Computed values

tetragonal ScTaVCo (space group P4mm), cell parameters taken from ScTaMnCo; DFT (PBEsol); mean density of states in a window of roughly ±0.2 eV centred on E_F: 1.251 states/eV per atom; ⟨v_F⟩: 2.295 10⁵ m/s; spin polarization near the Fermi level: -15.96 %; maximum local spin moment: 0.749 μ_B
orthorhombic ZrTaTi2Si4 (space group Pmmm), (100) biaxial strain, ε = -3.6%; DFT-LDA; mean density of states in a window of roughly ±0.2 eV centred on E_F: 0.571 states/eV per atom; strain energy: 27.38 meV per atom; mean in-plane normal stress in the tension-positive convention: -7.913 GPa
Zn3Sb2 (space group Pn-3m); r2SCAN meta-GGA (remark: doubtful); mean density of states in a window of roughly ±0.2 eV centred on E_F: 0.234 states/eV per atom
monoclinic NbVGa6 (space group C2/m), [100]–[010] shear strain: +4.5%; DFT-LDA; mean density of states in a window of roughly ±0.2 eV centred on E_F: 0.223 states/eV per atom; strain energy: 8.747 meV per atom; tangential stress: 4.290 GPa
monoclinic CoPtNi2Si4 (space group Pm), (001) biaxial strain, ε = +2%; DFT (PBEsol); mean density of states in a window of roughly ±0.2 eV centred on E_F: 0.284 states/eV per atom; strain energy: 9.697 meV per atom; mean in-plane normal stress in the tension-positive convention: 6.056 GPa
tetragonal SrHfZn2 (space group P4/mmm), under uniaxial strain of +2% in the [001] direction; DFT (PBE); mean density of states in a window of roughly ±0.2 eV centred on E_F: 0.596 states/eV per atom; strain energy: 1.317 meV per atom; σ (uniaxial, tension positive): 1.052 GPa
hexagonal CsSb (space group P6_3/mmc); rev-vdW-DF2; mean density of states in a window of roughly ±0.2 eV centred on E_F: 4.573 states/eV per atom; ⟨v_F⟩: 0.846 10⁵ m/s
tetragonal Hf3VCN3 (space group I4mm); DFT (PBE) (remark: doubtful); mean density of states in a window of roughly ±0.2 eV centred on E_F: 0.444 states/eV per atom
tetragonal SiWSe5 (space group I4mm); DFT (PBEsol); mean density of states in a window of roughly ±0.2 eV centred on E_F: 0.399 states/eV per atom
AuZn2Ga2 (space group Ccc2), -1.5% biaxial strain in the (010) plane, other dimensions held; PBE+D3 (remark: doubtful: the k-mesh, or the interpolation on it, may be too coarse); mean density of states in a window of roughly ±0.2 eV centred on E_F: 0.293 states/eV per atom
hexagonal Cd4P2Se (space group P-6m2); r2SCAN meta-GGA; mean density of states in a window of roughly ±0.2 eV centred on E_F: 0.042 states/eV per atom
tetragonal Fe4Co3Pt (space group P4/mmm); DFT (PBEsol); mean density of states in a window of roughly ±0.2 eV centred on E_F: 0.709 states/eV per atom; spin polarization near the Fermi level: -54.09 %; maximum local spin moment: 2.789 μ_B
cubic BiSe (space group F-43m); r²SCAN+D3(BJ); mean density of states in a window of roughly ±0.2 eV centred on E_F: 0.706 states/eV per atom; ⟨v_F⟩: 6.485 10⁵ m/s
HfSTe, sheet, +0.5% biaxial strain in its plane; DFT (PBE) (remark: doubtful); mean density of states in a window of roughly ±0.2 eV centred on E_F: 0.158 states/eV per atom
rhombohedral PbLaSn2O6 (space group R32); DFT-LDA; mean density of states in a window of roughly ±0.2 eV centred on E_F: 0.148 states/eV per atom
WC-type WN, (0001) biaxial strain, ε = +1%; DFT-LDA (remark: doubtful: the k-mesh, or the interpolation on it, may be too coarse); mean density of states in a window of roughly ±0.2 eV centred on E_F: 0.494 states/eV per atom